Computed values

With DFT (r2SCAN), we obtain for BeB (#129) a mean atomic volume of 8 Å³ per atom.

With DFT (r2SCAN), we obtain for VMo2N3 (#193) a mean atomic volume of 10 Å³ per atom.

Calculations on Ti2PS (#194) with DFT-PBE yield a mean atomic volume of 16 Å³ per atom.

With r2SCAN+rVV10, we obtain for NaTl2InF6 (#225) a mean atomic volume of 16 Å³ per atom.